Computed values

TmTcF7 (P21) / r2SCAN / volume 14.0 Å³/atom
Fr3MnH5 (I4/mcm) / r2SCAN+rVV10 / distance to the next valence band of its spin 0.31 eV
Ti₈Nb₂CrSb₅ (I422) / r2SCAN / electrons per atom (filled shells, Sb 5s) 1.5 / band centre from the Fermi level (filled shells, Sb 5s) -10.51 eV / electrons per atom (filled shells, Sb 5p) 3.7 / band centre from the Fermi level (filled shells, Sb 5p) -3.96 eV
SrCa₂Sn (Cmcm) / r2SCAN / formation energy -0.52 eV/atom
MnAu3 (I4/mmm) / r2SCAN / mean Bader basin volume (Mn) 11.2 Å³ / mean Bader basin volume (Au) 18.9 Å³
La₈Ir₃PtTe₄ (R3̄m) / r2SCAN+rVV10 (remark: metallic, and in good metals electrons carry most of the heat) / bulk over shear modulus 2.40 / longitudinal sound speed 3.58 km/s / transverse sound speed 1.86 km/s / mean sound speed 2.08 km/s / Debye temperature 199 K / minimum lattice thermal conductivity 0.42 W/(m K)
FeSe₄O₁₀ (Pnc2) / r2SCAN+U / electrons per atom (filled shells, Fe 3d) 5.6 / band centre from the valence band top (filled shells, Fe 3d) -5.96 eV / electrons per atom (filled shells, Se 4p) 2.0 / band centre from the valence band top (filled shells, Se 4p) -5.02 eV / electrons per atom (filled shells, O 2p) 4.8 / band centre from the valence band top (filled shells, O 2p) -2.81 eV
SrGaTeO₅ (C2/c) / r2SCAN / electrons per atom (filled shells, Ga 4s) 0.5 / band centre from the Fermi level (filled shells, Ga 4s) -7.79 eV / electrons per atom (filled shells, Ga 4p) 0.8 / band centre from the Fermi level (filled shells, Ga 4p) -5.58 eV / electrons per atom (filled shells, Te 5s) 1.2 / band centre from the Fermi level (filled shells, Te 5s) -9.91 eV
Cs2TlCoF6 (Immm) / r2SCAN+U / energy above hull 21 meV/atom / density 5.55 g/cm³ / formation energy with spin-orbit coupling -2.515 eV/atom
Mg₃Au₂Ga (Immm) / r2SCAN / states at Fermi level with spin-orbit coupling 0.32 per eV per atom
AgNp2I8 (C2/m) / r2SCAN+rVV10 / computed band gap with spin-orbit coupling 0.00 eV
Hf4PdAg (P4/mmm) / r2SCAN / plasma frequency 3.70 eV / rms Fermi velocity 4.12 ×10⁵ m/s / resistivity times mean free path 18.1 ×10⁻¹⁶ Ω m² / lowest plasma frequency 2.81 eV / highest plasma frequency 4.07 eV / resistivity times mean free path along best axis 14.5 ×10⁻¹⁶ Ω m²
Sr2Sc2(B2O5)(BO3)2 (P-1) / r2SCAN / electrons per atom (filled shells, Sc 3d) 1.1 / band centre from the valence band top (filled shells, Sc 3d) -3.19 eV / electrons per atom (filled shells, B 2p) 1.1 / band centre from the valence band top (filled shells, B 2p) -4.42 eV / electrons per atom (filled shells, O 2p) 5.0 / band centre from the valence band top (filled shells, O 2p) -2.71 eV
SrSiO₃ (P2₁2₁2₁) / r2SCAN / elastic constant (C11) 124 GPa / elastic constant (C12) 44.1 GPa / elastic constant (C13) 31.1 GPa / elastic constant (C22) 121 GPa / elastic constant (C23) 36.8 GPa / elastic constant (C33) 111 GPa
K₃NaNp₂O₉ (P3̄m1) / r2SCAN shifted to the HSE06 gap / refractive index at 589 nm (across c) 2.14 / refractive index at 589 nm (along c) 2.16
Gd2GeI2 (P-3m1) / r2SCAN+rVV10 / electron density of states mass 1.2 m_e / effective density of conduction states at 300 K 3.2e+19 per cm³ / distance to the next conduction band of its spin 0.00 eV / hole mass 1.3 m_e / hole density of states mass 2.0 m_e / effective density of valence states at 300 K 7.3e+19 per cm³